Calculations on the V-Cr compound VCr3 (Fm-3m, cubic) with WC yield a DOS within ~0.2 eV of EF of 0.547 states/eV per atom and a ⟨vF⟩ of 5.156 10⁵ m/s.
With HSE12, we obtain for Rb2MgI4 (rubidium magnesium iodide) (I4/mmm, tetragonal) a theoretical VBM–CBM gap of 3.81 eV.
Calculations on Cs4Sn3PbSb4 (cesium tin lead antimonide) (P3m1, trigonal) with PET-MAD-S 1.6 (machine-learned potential) yield a C44 of 14.27 GPa, a maximum phonon frequency at Γ (simulation cell) of 150.6 1/cm, a formation energy referenced to the P3m1 phases of CsSnSb and CsPbSb of 0.665 meV/atom, a Poisson's ratio from the Hill-averaged bulk and shear moduli of 0.279, an aggregate compressional wave velocity VP of 2.579 km s⁻¹ and a polycrystalline transverse sound velocity of 1.429 km s⁻¹.
With r2SCAN+D3(BJ)-ATM, we obtain for ordered Mg0.5Cd0.25Zn0.25O (P-42m, tetragonal) an E_f of -2.12 eV/atom.